Computed values

Formula	Symmetry	System	Theory	Result
HfWO4	P21	-	r2SCAN+U	density 9.70 g/cm³; energy above competing phases 36 meV/atom
ordered In$_{0.5}$Al$_{1.5}$O$_{3}$	Pnma, #62	-	HSE06	calculated least direct gap 4.93 eV; density 4.62 g/cm³
Ca$_{3}$AlN$_{3}$	P4/mmm, #123	-	r2SCAN	volume 16.2 Å³ per atom
Al$_{4}$Si$_{3}$	R-3m, #166	-	r2SCAN	density 2.16 g/cm³; energy above competing phases 191 meV/atom; cohesive energy 3.86 eV/atom; states at Fermi level 0.20 per eV per atom
Be$_{4}$As$_{2}$Te	P4$_{2}$/nmc, #137	-	HSE06	calculated band gap 1.23 eV
Ti2AuZnSb3	Cm	-	r2SCAN+rVV10	formation energy -0.37 eV per atom
potassium copper trichloride	P4$_{2}$/mbc, #135	-	HSE06	mean altermagnetic splitting in HSE06 0.011 eV
BaV3O8	P21/m	(10-1) surface	r2SCAN	ionization energy 5.79 eV
aluminum phosphate	C2/m, #12	-	DD-r2SCANH	excess of the least direct gap over the band gap by DD-r2SCANH 0.00 eV
Sc$_{4}$PtSi$_{4}$(20-1) surface	C2/m, #12	-	r2SCAN	surface energy 1.23 J/m²
Sn$_{3}$Se$_{5}$	C2/m, #12	-	PET-MAD, harmonic, on a structure that the potential relaxed and DFT didn't	lowest optical phonon at Γ (negative if imaginary) by a learned potential 31 cm⁻¹; highest phonon at Γ without the LO shift by a learned potential 241 cm⁻¹; lowest phonon among the waves that double the cell (negative if imaginary) by a learned potential 11 cm⁻¹; most imaginary phonon (negative, or 0 if there is none) by a learned potential 0 cm⁻¹; top of the phonon spectrum by a learned potential 248 cm⁻¹; mean phonon frequency by a learned potential 128 cm⁻¹
orthorhombic YMn2AlC	Cmcm	-	PBEsol	shear modulus 67 GPa; Young's modulus 172 GPa
Bi2ZrSnS6	P21/m	no spin	r2SCAN+rVV10	formation energy -0.84 eV per atom
Cu$_{2}$RuS$_{3}$	P1, #1	-	r2SCAN+rVV10	calculated least direct gap 0.62 eV
NbNiSi	Pnma	(112) surface, no spin	r2SCAN	surface energy 2.46 J/m²
MgZnFe4O8	R3m	-	r2SCAN+U	formation energy -1.90 eV per atom
CaFeRuO$_{4}$	P2$_{1}$/c, #14	-	r2SCAN+U	formation energy -1.96 eV per atom
beryllium silicon nitride(10-10) surface	R32, #155	-	r2SCAN	surface energy 1.63 J/m²
Mg5Ni2O8	I4/mmm	-	r2SCAN+U	largest atomic moment 1.52 μB; magnetisation 0.29 T; size of the spin polarisation at Fermi level 58 %; lead of parallel spins over the best other order 42 meV per magnetic atom
Ti$_{3}$Nb$_{2}$Mn$_{5}$	Amm2, #38	-	r2SCAN	volume 15.0 Å³ per atom
LuAl3O6	C2/c	-	r2SCAN	calculated band gap 5.13 eV
Mn$_{3}$GeN	Cmcm, #63	-	r2SCAN	density 6.49 g/cm³; energy above competing phases -16 meV/atom; cohesive energy 4.07 eV/atom; states at Fermi level 0.35 per eV per atom
TiMn$_{2}$GaC$_{2}$	P6$_{3}$/mmc, #194	j: 0.55, double counting: fixed, bands: r2scan, kelvin: 600	r2SCAN+DMFT at 600 K with J = 0.55 eV and a fixed double counting, paramagnetic	paramagnet's gap by DMFT 0.0 eV
CuAlSn$_{2}$	Imm2, #44	-	r2SCAN	magnetic moment 0.00 μB per atom